First-principles data

crystal; space group; method; remark; result
Rh3Ni; Pmmm, no. 47; DFT (LDA); doubtful: it includes the strain energy of another functional's geometry; formation energy 0.0 eV/atom
Pd6Te5S; R32; hybrid DFT (HSE06); -; "density of states within about 0.4 eV of the Fermi level 0.420 states/eV per atom; energy of mixing from PdTe and PdS in the P63/mmc structure 23.60 meV/atom"